Calculated properties

crystal & case & method & remark & ¹⁷O quadrupole coupling constant (C_Q) [MHz] \\
\hline
amorphous InGaZnO4 & O atom (bonded to 3 In and 1 Ga; 3.69 Å from the defect) at interstitial H (charge +1; as a hydroxyl; nearest metals Zn at 2.4 Å, Zn at 2.5 Å, Zn at 2.6 Å, In at 2.7 Å and Zn at 2.9 Å) & HSE06 on r²SCAN geometries & such values missed their lab check; a learned potential made the glass; includes a lasting rearrangement of the glass & -3.08 \\